Computed values

The lithium–calcium complex (Li<sub>i</sub>–Ca<sub>Hf</sub>) in m-HfO<sub>2</sub> was studied in hybrid DFT (HSE06), where its metastable (0/-) defect level above the top of the valence band equals 0.64 eV and its metastable (0/-) defect level below the bottom of the conduction band equals 5.05 eV.